Calculated properties

r2SCAN meta-GGA predicts that Ge2N4Si (Cc) has a shortest N nearest-neighbour distance of 1.741 Å and a largest N–ligand distance in the first coordination shell of 1.874 Å.